We ran transition-state theory on r²SCAN+rVV10 on the reaction Mo(PhEt)2 → Mo(PhEt)* + PhEt* (Mo(PhEt)2 = bis(ethylbenzene)molybdenum) at a full inhibitor layer of bis(dimethylamino)dimethylsilane (bound by SiMe2(NMe2)2 → SiC6H17N2* + ½ H2; 2.0 per nm²) on bare Mo(110) (1.54 nm² cell, gas at 10 Pa) (remark: not checked against measurements; a higher saddle may lie on the way; from a constrained structure, not a true saddle; the inhibitors move aside, over an unknown barrier; with estimated vibrations) and found that its log10 of the prefactor of the reaction from the adsorbed state in s⁻¹ (250 °C) is 13.7 and its log10 of the rate constant of the reaction from the adsorbed state in s⁻¹ (250 °C) is -21.2.
When the reaction [C2H5S]* + MoCl5 → Cl* + [C2H5S]MoCl4 at a full inhibitor layer of ethanethiol (bound by EtSH + OH* → C2H5S* + H2O; 4.5 per nm²), less one molecule per cell, on a-Al2O3 with a surface OH coverage of 7.2 per nm² (1.11 nm² cell, gas at 10 Pa) is calculated with transition-state theory on r²SCAN+rVV10 (remark: not checked against measurements; from a constrained structure, not a true saddle; one patch of a glass that a learned potential made; the slab has a lower form; with estimated vibrations), the log10 of the prefactor of the reaction from the adsorbed state in s⁻¹ (400 °C) is 13.2 and the log10 of the rate constant of the reaction from the adsorbed state in s⁻¹ (400 °C) is 6.4.
We ran transition-state theory on r²SCAN+rVV10 on the reaction MoCp2H2 → MoH(C5H5)2* + H* (MoCp2H2 = bis(cyclopentadienyl)dihydridomolybdenum) on bare Ru(0001) slab (1.01 nm² cell, gas at 10 Pa) (remark: this method missed its lab check on sticking probabilities; a higher saddle may lie on the way; a lower path may exist; a structure isn't fully relaxed; crowded by its periodic images; the adsorbed molecule has a nearly broken bond; with estimated vibrations) and found that its log10 of the prefactor of the reaction from the adsorbed state in s⁻¹ (250 °C) is 13.1 and its log10 of the rate constant of the reaction from the adsorbed state in s⁻¹ (250 °C) is -3.2.
We ran transition-state theory on r²SCAN+rVV10 on the reaction HfCp(NMe2)3 → Hf(C5H5)(NMe2)2* + NMe2* (HfCp(NMe2)3 = (cyclopentadienyl)tris(dimethylamido)hafnium) at a full inhibitor layer of 1,3-dimethylimidazol-2-ylidene (bound by IMe → C5H7N2* + ½ H2; 3.4 per nm²) on bare Cu(111) slab (1.48 nm² cell, gas at 10 Pa) (remark: not checked against measurements; a surface atom is drawn up, over an unknown barrier; from a constrained structure, not a true saddle; with estimated vibrations) and found that its log10 of the prefactor of the reaction from the adsorbed state in s⁻¹ (250 °C) is 9.8 and its log10 of the rate constant of the reaction from the adsorbed state in s⁻¹ (250 °C) is -26.1.
When the reaction GaMe3 → C3H8Ga* + H* (by C-H scission, with the H going to the surface's N; GaMe3 = trimethylgallium) on clean TiN (100) facet (1.16 nm² cell, gas at 10 Pa) is calculated with transition-state theory on r²SCAN+rVV10 (remark: this method missed its lab check on sticking probabilities; with estimated vibrations), the log10 of the prefactor of the reaction from the adsorbed state in s⁻¹ (250 °C) is 13.4 and the log10 of the rate constant of the reaction from the adsorbed state in s⁻¹ (250 °C) is 0.9.
We ran transition-state theory on r²SCAN+rVV10 on the reaction [C5H7O2]* + MoO2Cl2 → Cl* + [C5H7O2]MoO2Cl* at a full inhibitor layer of acetylacetone (enol) (bound by Hacac → C5H7O2* + H*; 0.7 per nm²) on a-SiO2 with a surface OH coverage of 4.1 per nm² (1.45 nm² cell, gas at 10 Pa) (remark: not checked against measurements; one patch of a glass that a learned potential made; the slab has a lower form; with estimated vibrations) and found that its log10 of the prefactor of the reaction from the adsorbed state in s⁻¹ (400 °C) is 12.4 and its log10 of the rate constant of the reaction from the adsorbed state in s⁻¹ (400 °C) is 1.3.
We ran transition-state theory on r²SCAN+rVV10 on the reaction Ge-H* + PH3 → Ge-PH2* + H2 on hydrogen-passivated Si0.5Ge0.5(100)-(2×1) surface with a single H on every dimer atom (1.22 nm² cell, gas at 10 Pa) (remark: this method missed its lab check on sticking probabilities; one random arrangement of the alloy; with estimated vibrations) and found that its log10 of the prefactor of the reaction from the adsorbed state in s⁻¹ (250 °C) is 11.0 and its log10 of the rate constant of the reaction from the adsorbed state in s⁻¹ (250 °C) is -8.2.
We ran transition-state theory on r²SCAN+rVV10 on the reaction Ru(tmm)(CO)3 → Ru(tmm)(CO)2* + CO (Ru(tmm)(CO)3 = tricarbonyl(trimethylenemethane)ruthenium) at a full inhibitor layer of butanethiol (bound by BuSH + OH* → C4H9S* + H2O; 3.8 per nm²) on disordered RuO2 on Ru(0001) with an OH density of 3.8 nm⁻² (ruthenium native-oxide model) (1.57 nm² cell, gas at 10 Pa) (remark: not checked against measurements; a higher saddle may lie on the way; from a constrained structure, not a true saddle; one patch of a glass that a learned potential made; other bonds change too; the true top may be higher; with estimated vibrations) and found that its log10 of the prefactor of the reaction from the adsorbed state in s⁻¹ (250 °C) is 12.4 and its log10 of the rate constant of the reaction from the adsorbed state in s⁻¹ (250 °C) is -19.5.
When the reaction N-H* + Si3H8 → N-SiH(SiH3)2* + H2 on a-Si3N4 with 4.3 NH2/nm² and 4.3 NH/nm² (1.16 nm² cell, gas at 10 Pa) is calculated with transition-state theory on r²SCAN+rVV10 (remark: this method missed its lab check on sticking probabilities; a higher saddle may lie on the way; a lower path may exist; its edge-sharing tetrahedra may be unusually reactive; one patch of a glass that a learned potential made; the slab has a lower form; with estimated vibrations), the log10 of the prefactor of the reaction from the adsorbed state in s⁻¹ (250 °C) is 11.1 and the log10 of the rate constant of the reaction from the adsorbed state in s⁻¹ (250 °C) is -1.6.
When the reaction C4H12NSi* + H2O → C4H13NOSi + H* at a full inhibitor layer of bis(dimethylamino)dimethylsilane (bound by SiMe2(NMe2)2 + H* → SiC4H12N* + C2H7N; 2.0 per nm²) on a-TiO2 with a surface OH coverage of 4.1 per nm² (1.46 nm² cell, gas at 10 Pa) is calculated with transition-state theory on r²SCAN+rVV10 (remark: this method missed its lab check on layers' densities and losses; one patch of a glass that a learned potential made; with estimated vibrations), the log10 of the prefactor of the reaction from the adsorbed state in s⁻¹ (250 °C) is 11.6 and the log10 of the rate constant of the reaction from the adsorbed state in s⁻¹ (250 °C) is 1.0.
When the reaction MoCl5 → MoCl4* + Cl* at a full inhibitor layer of acetic acid (bound by AcOH + OH* → C2H3O2* + H2O; 4.5 per nm²), less one molecule per cell, on hydroxylated m-ZrO2(-111) with 4.5 × 10¹⁴ bridging OH/cm² (1.33 nm² cell, gas at 10 Pa) is calculated with transition-state theory on r²SCAN+rVV10 (remark: not checked against measurements; a higher saddle may lie on the way; an unconfirmed saddle; with estimated vibrations), the log10 of the prefactor of the reaction from the adsorbed state in s⁻¹ (400 °C) is 13.6 and the log10 of the rate constant of the reaction from the adsorbed state in s⁻¹ (400 °C) is 8.1.
When the reaction Hf(NMe2)4 → Hf(NMe2)3* + NMe2* (Hf(NMe2)4 = tetrakis(dimethylamido)hafnium) at a full inhibitor layer of (diethylamino)trimethylsilane (bound by SiMe3(NEt2) → SiC7H18N* + ½ H2; 2.0 per nm²) on bare W(110) slab (1.48 nm² cell, gas at 10 Pa) is calculated with transition-state theory on r²SCAN+rVV10 (remark: not checked against measurements; an unconfirmed saddle; other bonds change too; the inhibitors move aside, over an unknown barrier; with estimated vibrations), the log10 of the prefactor of the reaction from the adsorbed state in s⁻¹ (250 °C) is 8.2 and the log10 of the rate constant of the reaction from the adsorbed state in s⁻¹ (250 °C) is -10.9.
We ran transition-state theory on r²SCAN+rVV10 on the reaction O-H* + HfCl4 → O-HfCl3* + HCl at a full inhibitor layer of ethanol (bound by EtOH + OH* → C2H5O* + H2O; 5.9 per nm²) on a-HfO2 with a surface OH coverage of 6.7 per nm² (1.19 nm² cell, gas at 10 Pa) (remark: not checked against measurements; one patch of a glass that a learned potential made; with estimated vibrations) and found that its log10 of the prefactor of the reaction from the adsorbed state in s⁻¹ (250 °C) is 11.4 and its log10 of the rate constant of the reaction from the adsorbed state in s⁻¹ (250 °C) is -0.4.
When the reaction [C6H6N]* + Ru(tmm)(CO)3 → [C6H6N]Ru(tmm)(CO)2* + CO (Ru(tmm)(CO)3 = tricarbonyl(trimethylenemethane)ruthenium) at a full inhibitor layer of aniline (bound by aniline → C6H6N* + H*; 4.5 per nm²), less one molecule per cell, on pristine C54-TiSi2(001) (1.57 nm² cell, gas at 10 Pa) is calculated with transition-state theory on r²SCAN+rVV10 (remark: not checked against measurements; from a constrained structure, not a true saddle; the slab has a lower form; with estimated vibrations), the log10 of the prefactor of the reaction from the adsorbed state in s⁻¹ (250 °C) is 11.4 and the log10 of the rate constant of the reaction from the adsorbed state in s⁻¹ (250 °C) is -19.3.
We ran transition-state theory on r²SCAN+rVV10 on the reaction [C5H7O2]* + Ru(tmm)(CO)3 → [C5H7O2]Ru(tmm)(CO)2* + CO (Ru(tmm)(CO)3 = tricarbonyl(trimethylenemethane)ruthenium) at a full inhibitor layer of acetylacetone (enol) (bound by Hacac + OH* → C5H7O2* + H2O; 3.1 per nm²) on a-Ta2O5 with a surface OH coverage of 4.7 per nm² (1.27 nm² cell, gas at 10 Pa) (remark: not checked against measurements; an unconfirmed saddle; one patch of a glass that a learned potential made; the slab has a lower form; with estimated vibrations) and found that its log10 of the prefactor of the reaction from the adsorbed state in s⁻¹ (250 °C) is 12.9 and its log10 of the rate constant of the reaction from the adsorbed state in s⁻¹ (250 °C) is -8.2.
We ran transition-state theory on r²SCAN+rVV10 on the reaction O-H* + Ru(EtCp)2 → O-Ru(EtCp)* + EtCpH (Ru(EtCp)2 = bis(ethylcyclopentadienyl)ruthenium) at a full inhibitor layer of acetylacetone (enol) (bound by Hacac + OH* → C5H7O2* + H2O; 2.8 per nm²) on OH-covered wurtzite CoO(0001) (5.7 bridging OH/nm²) as a model for the native oxide on Co (1.40 nm² cell, gas at 10 Pa) (remark: not checked against measurements; a higher saddle may lie on the way; an unconfirmed saddle; other bonds change too; with estimated vibrations) and found that its log10 of the prefactor of the reaction from the adsorbed state in s⁻¹ (250 °C) is 13.3 and its log10 of the rate constant of the reaction from the adsorbed state in s⁻¹ (250 °C) is -26.3.
When the reaction O-H* + MoCl5 → O-MoCl4* + HCl at a full inhibitor layer of ethanol (bound by EtOH + OH* → C2H5O* + H2O; 3.4 per nm²) on amorphous MoO3 with 4.1 OH per nm² (a model of molybdenum's native oxide) (1.46 nm² cell, gas at 10 Pa) is calculated with transition-state theory on r²SCAN+rVV10 (remark: not checked against measurements; from a constrained structure, not a true saddle; one patch of a glass that a learned potential made; the products lie above the transition state; with estimated vibrations), the log10 of the prefactor of the reaction from the adsorbed state in s⁻¹ (400 °C) is 13.2 and the log10 of the rate constant of the reaction from the adsorbed state in s⁻¹ (400 °C) is 5.5.